| Crystal | Symmetry | Case | Functional | Remark | γ_surf [J m⁻²] |
|---|---|---|---|---|---|
| USiS(100) | P4/nmm | 5.6 Å thick | SevenNet-0 (machine-learned potential) | - | 1.2 |
| Ir3Pt | P4/mmm | (110) surface, 9.6 Å film | r²SCAN+SOC | doubtful: it includes the strain energy of another functional's geometry | 2.8 |
| Fe₅Pt₂Pd₂Ni(110) | P4mm | 3.7 Å thick | r2SCAN | - | 2.1 |
| RbGeF₂Cl(010) | P2₁/m | 12.0 Å thick | optB88-vdW | doubtful: it includes the strain energy of another functional's geometry | 0.3 |
| FeCo₃(100) | I4/mmm | 8.7 Å thick | PBEsol | - | 2.9 |
| TiSiC₂(112̄0) | R3m | 6.3 Å thick | r2SCAN | doubtful: the cells may differ in a second way, such as a distortion that only some of them made, so their differences needn't come from the stated change | 2.0 |
| MoIr₅Al₄(101) | P4/mmm | 11.4 Å thick | PBEsol | - | 3.0 |
| RuPt₂Ni₂Al₅(110) | P4mm | 4.2 Å thick | PBEsol | - | 1.8 |
| ilmenite-type MgGeO₃(101̄1) | R3̄ | 12.3 Å thick | MACE-MPA-0 (machine-learned potential) | - | 1.5 |
| ZrTi₄Co(110) | P4/mmm | 4.2 Å thick | SevenNet-l3i5 (machine-learned potential) | - | 1.3 |
| Mn₆Ga₅Al(010) | Cmmm | 17.1 Å thick | HSE06 | doubtful: it includes the strain energy of another functional's geometry | 0.7 |
| YB(100) | Cmcm | 3.5 Å thick | r2SCAN | - | 1.6 |